Within r2SCAN+rVV10, a free-standing (011) slab of polar orthorhombic (Pca21) Hf0.5Zr0.5O2 with 8 cation layers (polar c axis, alternating Hf and Zr planes, 1×2 supercell, 3 OH⁻ adsorbed on the positive surface and 3 H⁺ on the negative surface per 75 Å² cell) (remark: not checked against measurements; it may have no barrier to the lower form; only metastable) is found to have an ECoN in cation layer 1 (numbered from the positive face of the polarization) of 5.6, an ECoN in cation layer 2 (numbered from the positive face of the polarization) of 6.7, an ECoN in cation layer 3 (numbered from the positive face of the polarization) of 6.8, an ECoN in cation layer 4 (numbered from the positive face of the polarization) of 6.9, an ECoN in cation layer 5 (numbered from the positive face of the polarization) of 6.8 and an ECoN in cation layer 6 (numbered from the positive face of the polarization) of 6.6.
Within r2SCAN+rVV10, a free-standing (011) slab of polar orthorhombic (Pca21) ZrO2 with 8 cation layers (polar axis c, in-plane lattice relaxed, with areas as cut, with 1 × (OH⁻ added on the positive face and H⁺ added on the negative face) per 38 Å² cell) (remark: not checked against measurements) is found to have an ECoN in cation layer 1 (numbered from the positive face of the polarization) of 5.6, an ECoN in cation layer 2 (numbered from the positive face of the polarization) of 6.5, an ECoN in cation layer 3 (numbered from the positive face of the polarization) of 6.8, an ECoN in cation layer 4 (numbered from the positive face of the polarization) of 6.7, an ECoN in cation layer 5 (numbered from the positive face of the polarization) of 6.7 and an ECoN in cation layer 6 (numbered from the positive face of the polarization) of 6.7.
Within r2SCAN+rVV10, a free-standing (100) film of 6 cation layers cut from monoclinic (P21/c) HfO2 (with 1 × (O replaced by 2 Cl) on each face per 27 Å² cell) (remark: not checked against measurements) is found to have an ECoN in cation layer 1 from the surface (mean of both sides) of 5.5, an ECoN in cation layer 2 from the surface (mean of both sides) of 6.5 and an ECoN in cation layer 3 from the surface (mean of both sides) of 6.8.